First-principles data

* W (110), bare, reaction MoOCl4 → MoOCl3* + Cl* at a full inhibitor layer of 3-hexyne (bound by hexyne → C6H9* + ½ H2; 3.4 per nm²), 1.48 nm² cell, gas at 10 Pa: transition-state theory on r²SCAN+rVV10 (remark: not checked against measurements; each molecule is taken to wait as the bound ion; its electronic state is in doubt; the adsorbed precursor is ionized, so this holds only at about one per cell; with estimated vibrations) Arrhenius activation energy referenced to the adsorbed state at 400 °C 1.27 eV, log10 of the prefactor of the reaction from the adsorbed state in s⁻¹ at 400 °C 11.8, common logarithm of the forward reaction rate coefficient (per second, from the adsorbed state) at 400 °C 2.3, log10 of the site-normalized forward reaction rate in s⁻¹ at 400 °C, treating the reaction as irreversible 1.7
* a-Si₃N₄ with 4.3 NH₂/nm² and 4.3 NH/nm², reaction B2H6 → B2H6* (in which its B-H bond parts), 1.16 nm² cell, gas at 10 Pa: transition-state theory on HSE06-D3(BJ)//r²SCAN+rVV10 (remark: r2SCAN+rVV10 missed its lab check on sticking probabilities; its edge-sharing tetrahedra may be unusually reactive; one patch of a glass that a learned potential made; the slab has a lower form) Arrhenius activation energy referenced to the adsorbed state at 250 °C 0.12 eV, common logarithm of the forward reaction rate coefficient (per second, from the adsorbed state) at 250 °C 10.5, log10 of the site-normalized forward reaction rate in s⁻¹ at 250 °C, treating the reaction as irreversible 3.6
* Ru (0001), bare, reaction HfCl4 → HfCl3* + Cl* at a full inhibitor layer of benzaldehyde (bound by benzaldehyde → C7H5O* + ½ H2; 2.5 per nm²), less one molecule per cell,, 1.57 nm² cell, gas at 10 Pa: transition-state theory on r²SCAN+rVV10 (remark: not checked against measurements; an unconfirmed saddle; the inhibitors move aside, over an unknown barrier; with estimated vibrations) Arrhenius activation energy referenced to the adsorbed state at 250 °C 0.96 eV, log10 of the prefactor of the reaction from the adsorbed state in s⁻¹ at 250 °C 13.1, common logarithm of the forward reaction rate coefficient (per second, from the adsorbed state) at 250 °C 3.9, log10 of the site-normalized forward reaction rate in s⁻¹ at 250 °C, treating the reaction as irreversible 3.7
* amorphous Al₂O₃ film surface with an areal OH density of 7.2/nm², reaction O-H* + GaCl3 → O-GaCl2* + HCl, 1.11 nm² cell, gas at 10 Pa: transition-state theory on optB88-vdW//r²SCAN+rVV10 (remark: r2SCAN+rVV10 missed its lab check on sticking probabilities; includes a surface proton's move; one patch of a glass that a learned potential made; other bonds change too; the saddle covers only part of the step; the slab has a lower form; with estimated vibrations) Arrhenius activation energy referenced to the adsorbed state at 250 °C 1.25 eV, common logarithm of the forward reaction rate coefficient (per second, from the adsorbed state) at 250 °C -0.2
* amorphous SiO₂ film surface with an areal OH density of 4.1/nm², reaction O-H* + Ru(acac)3 → O-Ru(acac)2* + Hacac (Ru(acac)3 = tris(acetylacetonato)ruthenium) at a full inhibitor layer of (dimethylamino)trimethylsilane (bound by SiMe3(NMe2) + H* → SiC3H9* + C2H7N; 2.8 per nm²), 1.45 nm² cell, gas at 10 Pa: transition-state theory on r²SCAN+rVV10 (remark: not checked against measurements; crowded by its periodic images; from a constrained structure, not a true saddle; one patch of a glass that a learned potential made; the slab has a lower form; with estimated vibrations) Arrhenius activation energy referenced to the adsorbed state at 250 °C 3.70 eV, log10 of the prefactor of the reaction from the adsorbed state in s⁻¹ at 250 °C 10.5, common logarithm of the forward reaction rate coefficient (per second, from the adsorbed state) at 250 °C -25.2
* amorphous Ta₂O₅ film surface with an areal OH density of 4.7/nm², reaction O-H* + SiMe2(NMe2)2 → O-SiMe2(NMe2)* + HNMe2 (SiMe2(NMe2)2 = bis(dimethylamino)dimethylsilane), 1.27 nm² cell, gas at 10 Pa: transition-state theory on optB88-vdW//r²SCAN+rVV10 (remark: r2SCAN+rVV10 missed its lab check on sticking probabilities; a lower path may exist; one patch of a glass that a learned potential made; the saddle may be that of another motion; the slab has a lower form; with estimated vibrations) Arrhenius activation energy referenced to the adsorbed state at 250 °C 0.51 eV, common logarithm of the forward reaction rate coefficient (per second, from the adsorbed state) at 250 °C 9.6, log10 of the reverse rate constant in s⁻¹ at 250 °C 2.8, log10 of the reactive uptake coefficient at 250 °C 0.0
* amorphous HfO2 with 6.7 OH per nm², reaction Hf(NMe2)4 → HfC8H24N4(H)* (in which the surface's O-H bond parts, with what it took from the surface in brackets; Hf(NMe2)4 = tetrakis(dimethylamido)hafnium) at a full inhibitor layer of (dimethylamino)trimethylsilane (bound by SiMe3(NMe2) + H* → SiC3H9* + C2H7N; 2.5 per nm²), 1.19 nm² cell, gas at 10 Pa: transition-state theory on rev-vdW-DF2//r²SCAN+rVV10 (remark: not checked against measurements; one patch of a glass that a learned potential made; with estimated vibrations) Arrhenius activation energy referenced to the adsorbed state at 250 °C 0.37 eV, common logarithm of the forward reaction rate coefficient (per second, from the adsorbed state) at 250 °C 7.3, log10 of the site-normalized forward reaction rate in s⁻¹ at 250 °C, treating the reaction as irreversible -4.0
* bare Cu(110), reaction Hf(NMe2)4 → C8H23HfN4* + H* (by C-H scission; Hf(NMe2)4 = tetrakis(dimethylamido)hafnium) at a full inhibitor layer of butanethiol (bound by BuSH → C4H9S* + ½ H2; 5.6 per nm²), less one molecule per cell,, 1.08 nm² cell, gas at 10 Pa: transition-state theory on r²SCAN+rVV10 (remark: not checked against measurements; the inhibitors move aside, over an unknown barrier; with estimated vibrations) Arrhenius activation energy referenced to the adsorbed state at 250 °C 1.95 eV, log10 of the prefactor of the reaction from the adsorbed state in s⁻¹ at 250 °C 9.9, common logarithm of the forward reaction rate coefficient (per second, from the adsorbed state) at 250 °C -8.9, log10 of the reactive uptake coefficient at 250 °C -21.4